First-principles data

Bi1 Sb3 Se2 Te4 (R3m), -1.5% biaxial strain in the (0001) plane
functional: PBE+D3(BJ)
energy relative to the unstrained structure: 3.420 meV/atom
direction-averaged in-plane stress σip (positive for tension): -1.212 GPa

In2GeSiO7 (Cm), -1% biaxial strain in the (001) plane
functional: PBEsol
lattice parameter a: 6.515 angstrom
cell parameter along the b axis: 8.659 angstrom
c: 4.881 angstrom
crystal density: 5.442 g cm⁻³
mean distance to the closest neighbouring atom: 1.760 angstrom
shortest Si nearest-neighbour distance: 1.608 angstrom

Cr1 N6 Nb4 Ta1 (P3m1)
functional: PBEsol
volume per atom: 10 Å3/atom

GaP (R-3m), +2.4% biaxial strain in the (0001) plane
functional: PBEsol
remark: doubtful
ε(0): 14
observed: unstrained GaP (cubic, F-43m): static permittivity 11.1